Crystal	Case	Method	Remark	ΔE_diss(0 K) [eV]
gas-phase dissociation TaCl(OMe) → TaCl + OCH3	-	CCSD(T)//ωB97X-D3(BJ)	not checked against measurements; a ground state's spin is unsure	5.45
gas-phase dissociation BMe2(OSiMe3) → BMe2 + OSiMe3	-	r2SCAN-D4//ωB97X-D3(BJ)	not checked against measurements	6.07
gas-phase dissociation Fe(OH)(Me-amd) → Fe(OH) + Me-amd	Me-amd: N,N'-dimethylacetamidinato	PBE0-D3(BJ)//ωB97X-D3(BJ)	not checked against measurements; a ground state's spin is unsure	3.94
gas-phase dissociation LiMe → Li + CH3	-	CCSD(T)//ωB97X-D3(BJ)	not checked against measurements	2.03
gas-phase dissociation TiCl(OMe) → TiCl + OCH3	-	CCSD(T)//ωB97X-D3(BJ)	not checked against measurements	5.11
gas-phase dissociation In(MeCp) → In + MeCp	-	PBE0-D3(BJ)//ωB97X-D3(BJ)	not checked against measurements	2.99
the gas-phase dissociation RhI(CO)2 → RhI(CO) + CO	-	PBE0-D3(BJ)//ωB97X-D3(BJ)	not checked against measurements; a ground state's spin is unsure	2.00
the gas-phase dissociation Mo(MeCp)(CO)2 → Mo(MeCp)(CO) + CO	-	ωB97M-V//ωB97X-D3(BJ)	not checked against measurements; a ground state's spin is unsure	1.95
the gas-phase dissociation ICN → CN + I	parent molecule: cyanogen iodide	ωB97M-V//ωB97X-D3(BJ)	not checked against measurements	3.48
cleavage of the SnFCl–F bond in gas-phase SnF2Cl	-	ωB97M-V//ωB97X-D3(BJ)	not checked against measurements	2.74
gas-phase dissociation GaF3(py) → GaF2(py) + F	py: pyridine	r2SCAN-D4//ωB97X-D3(BJ)	not checked against measurements	5.57
the gas-phase dissociation InMe3(py) → InMe3 + pyridine	py: pyridine	B2GP-PLYP-D3(BJ)//ωB97X-D3(BJ)	not checked against measurements	0.79
cleavage of the LuF–O bond in gas-phase LuOF	-	B2GP-PLYP-D3(BJ)//ωB97X-D3(BJ)	not checked against measurements	5.07
gas-phase dissociation SiCl2(thf) → SiCl(thf) + Cl	thf: tetrahydrofuran	B2GP-PLYP-D3(BJ)//ωB97X-D3(BJ)	not checked against measurements	4.40
the gas-phase dissociation MoF2Cl2 → MoFCl2 + F	-	r2SCAN-D4//ωB97X-D3(BJ)	not checked against measurements	4.83
gas-phase dissociation BF3(PMe3) → BF3 + PMe3	-	B2GP-PLYP-D3(BJ)//ωB97X-D3(BJ)	not checked against measurements	0.67
gas-phase dissociation 1,4-C6H4F2 → C6H4F (SMILES Fc1cc[c]cc1) + F	parent molecule: 1,4-difluorobenzene	ωB97M-V//ωB97X-D3(BJ)	not checked against measurements	5.51
gas-phase dissociation GeHMe3 → GeMe3 + H	-	CCSD(T)//ωB97X-D3(BJ)	not checked against measurements	3.67
cleavage of the TaBr2–O bond in gas-phase TaOBr2	-	r2SCAN-D4//ωB97X-D3(BJ)	not checked against measurements; a ground state's spin is unsure	8.26
cleavage of the MoHCl4–H bond in gas-phase MoH2Cl4	-	ωB97M-V//ωB97X-D3(BJ)	not checked against measurements; the neutral has a lower form	1.41
gas-phase dissociation MgMe(NH2) → Mg(NH2) + CH3	-	B2GP-PLYP-D3(BJ)//ωB97X-D3(BJ)	not checked against measurements	2.66
gas-phase dissociation MoCpMe(CO)3 → MoCpMe(CO)2 + CO	-	B2GP-PLYP-D3(BJ)//ωB97X-D3(BJ)	not checked against measurements	1.72
cleavage of the WBr–Br bond in gas-phase WBr2	-	PBE0-D3(BJ)//ωB97X-D3(BJ)	not checked against measurements	3.88
cleavage of the IrF–Cl bond in gas-phase IrFCl	-	B2GP-PLYP-D3(BJ)//ωB97X-D3(BJ)	not checked against measurements; includes a large, rough spin-orbit shift	4.06